Simulation summary

Pt₂SiGe (Pmc2₁, no. 26); r²SCAN (remark: doubtful: it includes the strain energy of another functional's geometry); E_mix (ref. PtSi and PtGe, both Pnma) 14.53 meV atom⁻¹